Simulation summary

## monoclinic La4Co3C5 (space group C2/m, monoclinic)
r2SCAN results
maximum local spin magnetic moment μ_spin within a sphere: 1.38 μB